tetragonal SrC2 (I4/mmm) by DFT-PBE => C$_{11}$ 83.11 GPa, C$_{12}$ 27.49 GPa, C$_{13}$ 16.29 GPa, C$_{33}$ 177.1 GPa, C$_{44}$ -3.18 GPa
TaWSe$_4$ (No. 187), +4.5% biaxial strain in the (0001) plane by DFT (LDA) => theoretical energy band gap 0.00 eV